First-principles data

At the r2SCAN+rVV10 level, the reaction Zn* + 2 Hacac(g) → Zn vacancy holding 2 H + Zn(acac)2(g) at a top Zn atom (originally bonded to 3 O) on bare (10-10) face of hexagonal wurtzite ZnO (periodic surface cell, 1.34 nm² in area) (remark: this method missed its lab check on which materials etch) shows an overall reaction energy per atom removed of -0.90 eV. According to transition-state theory on optB88-vdW//r2SCAN+rVV10, the reaction [CHO2]* + HfCl4 → Cl* + [CHO2]HfCl3* at a full inhibitor layer of HCOOH (bound by HCOOH → CHO2* + ½ H2; 7.6 per nm²), less one molecule per cell, on Ru(0001) (clean surface) (supercell area 1.57 nm², p_gas = 10 Pa) (remark: not checked against measurements; the product can fall back, so it assumes a further step that takes 1 s; with estimated vibrations) has a log10 of the net rate per site in s⁻¹, ignoring competing reactions (150 °C) of -3.5, a log10 of the net rate per site in s⁻¹, ignoring competing reactions (250 °C) of -2.8 and a log10 of the net rate per site in s⁻¹, ignoring competing reactions (350 °C) of -2.4. At the DD-PBE0 level, F_O in a-InGaZnO4 (in place of an O atom that was bonded to Ga at 1.83 and 1.85 Å and Zn at 1.96 Å, Fermi level at the bottom of the conduction band, with 1/2 F2 and 1/2 O2 as references) (remark: a learned potential made the glass; not checked against measurements; one site in one model; the ion has left its site, so it's more like an interstitial near a neutral vacancy) shows a formation energy (charge -1) of 0.58 eV. According to hybrid DFT (HSE06), an O atom (bonded to 2 Ge at 1.74 Å with an angle of 125°; 5.1 Å into the amorphous GeO2 from the interface) in a stack of GeO2/Ge(110) interface (remark: one small model of the interface) has an intrinsic-atomic-orbital (IAO) charge of O (ground state) of -0.82 e. At the DFT (r2SCAN) level, an O atom (bonded to 3 In and 1 Zn; 3.13 Å from the defect) at an O vacancy holding one H (charge +1; as H on metal; the missing O was bonded to 1 In and 3 Zn; nearest metals Zn at 2.0 Å, Zn at 2.0 Å, In at 2.4 Å, Zn at 2.4 Å and Zn at 3.2 Å) in amorphous indium zinc oxide with an atomic In:Zn ratio of 1:3 (remark: such values missed their lab check; a learned potential made the glass) shows a quadrupole coupling C_Q of ¹⁷O of 3.12 MHz and a field-gradient asymmetry η of 0.23. According to ωB97X-D3(BJ), the product complex of the gas-phase ligand exchange Mo(CH2CHCH2)Cp(CO)2 + Si2H6 → MoHCp(CO)2 + CH2CHCH2SiH2SiH3 (singlet) has an entropy at 298 K and 1 bar relative to the separated reactants of -151.1 J/(mol K), a Mo-Si distance (additional bond between the two reactants) of 2.54 Å, a Mo-Si Mayer bond order (additional bond between the two reactants) of 0.63, a Mo-H distance (additional bond between the two reactants) of 1.72 Å, a Mo-H Mayer bond order (additional bond between the two reactants) of 0.52 and a C-H distance (shorter additional bond between the two reactants) of 1.92 Å. According to ωB97X-D3(BJ), gaseous CoF2(OH)⁺ (sextet, cation of: difluoro(hydroxo)cobalt) (remark: a ground state's spin is unsure) has a Co-F distance (center to ligand) of 1.680 Å, a Co-O distance of 1.993 Å, a F-Co-F angle of 148 degrees, a smallest F-Co-O angle of 105 degrees and a largest F-Co-O angle of 106 degrees. At the rev-vdW-DF2 level, a 4-atom Ru cluster on graphene (lowest form found, unreacted with the surface) (remark: the same calculation in r2SCAN+rVV10 missed its lab check) shows a binding energy per atom against isolated adatoms (positive if bound) of 1.85 eV, an energy to detach one atom as an isolated adatom of 2.81 eV, an energy per atom relative to the bulk metal of 3.48 eV, a binding energy per atom against free atoms (positive if bound) of 3.68 eV and an energy to split into adsorbed clusters of 2 and 2 atoms of 3.84 eV. At the r2SCAN+rVV10 level, the reaction Si-O + NH3 → Si-NH2 + H-O of one molecule with one Si-O bond in amorphous Al2SiO5 (at one 1.57 Å bond picked for a low transition state, with the attacked Si bonded to 4 O, and the leaving O to 1 Si and 1 Al at an angle of 147° to the bond) (remark: not checked against measurements; a learned potential made the glass; other bonds change too; the search is unsure in glasses with a metal) shows an energy of the molecule beside the bond before it reacts (relative to the free gas and the empty glass) of -0.84 eV. At the B2GP-PLYP-D3(BJ)//ωB97X-D3(BJ) level, electron-impact production of H⁺ from gaseous OH with neutral O and 2 free electrons in the final state (remark: not checked against measurements) shows a thermochemical threshold energy at 0 K of 17.85 eV. At the DFT-LDA level, polar orthorhombic (Pca21) Hf0.5Zr0.5O2 with Ge on 6.25% of the cation sites ((111) film at 0% biaxial strain, one quasi-random Hf15Zr15Ge2O64 cell, uniform polarization reversal through the tetragonal structure) (remark: not checked against measurements) shows a switching barrier of 32.5 meV per formula unit, an energy of the reversed state relative to the start, with the dopants left in place of 9.3 meV per formula unit and a spontaneous polarization (half the charge switched along c) of 49.2 μC/cm². According to B2GP-PLYP-D3(BJ)//ωB97X-D3(BJ), the gas-phase dissociative electron attachment e⁻ + WSCl → WS + Cl⁻ (remark: not checked against measurements; a ground state's spin is unsure; spin-contaminated) has a thermochemical threshold energy at 0 K of 1.18 eV. According to LC-ωPBE-D3(BJ)/SMD//B3LYP-D4, the aqueous-phase water attack that cleaves the Si-C bond of a low-k carbon-doped oxide model (the Si(CH3)2(OH)-CH3 cluster) (3 further explicit waters, in pure water, dissociative path) (remark: this method missed its lab check; no saddle was found, so a constrained structure stands in for it) has a Gibbs energy of the second transition state relative to the separated reactants (Si-O forms and 3 H transfers, 25 °C) of 124.7 kJ/mol. According to RPBE//rev-vdW-DF2, the reaction Ti(C6H6)2(g) + 3 Al(CH3)3(g) → Al3Ti(s) + 7/2 C6H6(g) + 9 H2(g) (remark: this method missed its lab check, putting depositions too far uphill) has an electronic reaction energy of 2.17 eV, a reaction free energy with each gas at 1 bar (200 °C) of -2.68 eV, a reaction free energy with each gas at 1 bar (300 °C) of -3.42 eV and a reaction free energy with each gas at 1 bar (400 °C) of -4.17 eV. At the optB88-vdW//rev-vdW-DF2 level, adsorbed SiH2N(C(CH3)(NCH3))(CH3) on the (0001) surface of cobalt (remark: the same calculation in rev-vdW-DF2 missed its lab check) shows a formation energy (against CH4(g), NH3(g), SiH4(g) and H2(g)) of 1.82 eV. At the DFT (r2SCAN) level, a vacancy on an O site in an W(110)/a-SiO2/W(110) stack enriched by 1.8 O atoms per square nanometre (in a-SiO2, 3.9 Å from the outermost atomic plane of the electrode at interface 1, coordinated by 2 Si, 8.8×10¹³ cm⁻²) (remark: one site in one model) shows a number of Bader electrons that the electrode gains from the defect of 0.00 and a shortest distance across the vacancy, Si-Si of 2.38 Å. According to PBE0-D3(BJ)//ωB97X-D3(BJ), the gas-phase dissociative ionization e⁻ + AlMe3(NH3) → AlMe2(NH3) + CH3⁺ + 2 e⁻ (remark: not checked against measurements) has a thermochemical threshold energy at 0 K of 13.50 eV. At the a collision-limit estimate on r2SCAN-D4//PBE0-D3(BJ) level, the gas-phase reaction PtF5 → PtF4 + F (remark: not checked against measurements; spin-orbit coupling is treated only roughly) shows a log10 of an upper bound on the high-pressure rate constant in s⁻¹ (200 °C) of -0.2, a log10 of an upper bound on the high-pressure rate constant in s⁻¹ (300 °C) of 2.8 and a log10 of an upper bound on the high-pressure rate constant in s⁻¹ (400 °C) of 4.8. According to LAK ΔSCF on r2SCAN geometries, an In atom (with a share of the trapped electrons; neighbours O at 2.11, 2.16, 2.26 and 2.28 Å; nearest metal In at 2.72 Å; 4.43 Å from the defect) at interstitial H (charge -1; as a hydroxyl; nearest metals Ga at 2.3 Å, In at 2.5 Å, In at 2.5 Å, In at 2.8 Å and Ga at 2.9 Å) in amorphous In-Ga-Zn oxide (In:Ga:Zn = 3:1:1) (remark: not checked against measurements; a learned potential made the glass; it may ionize in a larger cell; metals trap two of the electrons, and in HSE06 such forms are almost never as stable as charge +1; includes a lasting rearrangement of the glass; without the cell's charged background, about 0.2 eV higher per unit of positive charge) has a core-level In 3d binding-energy shift (relative to its element's mean in the defect-free film) of -0.45 eV. According to DD-RSH-CAM, a Ni-on-Zr substitution (Ni_Zr) in tetragonal zirconium dioxide (remark: this method missed its lab check on levels) has an emission width at 300 K (electron capture at charge -1) of 0.80 eV. At the r2SCAN-D4//ωB97X-D3(BJ) level, gas-phase PdOBr fragmenting into PdO and atomic bromine (remark: not checked against measurements) shows a bond dissociation energy at 0 K of 3.04 eV. According to rev-vdW-DF2, the reaction IrO(Cp)* → IrO* + (Cp)* on Ir(211) (remark: this method missed its lab check; no saddle, as the path falls straight to the products; the top lies below the separated reactants or products) has an energy of the proposed path's top above the adsorbed reactant of -0.08 eV. At the r2SCAN+rVV10 level, a single Ru adatom on W(110) with 0.25 ML Ta substituted into the top layer (remark: this method missed its lab check on metal adatoms; the added element's arrangement is assumed) shows an adsorption energy from the free atom (negative if bound) of -6.734 eV. According to rev-vdW-DF2, the reaction Ni(CH2CHCH2)(Cp)* + H* → Ni(Cp)* + CH3CHCH2* on Al/Ni-terminated NiAl(110) (remark: this method missed its lab check; the path may rise further; only an estimate, as no saddle converged) has an activation barrier from the separately adsorbed reactants of 0.78 eV.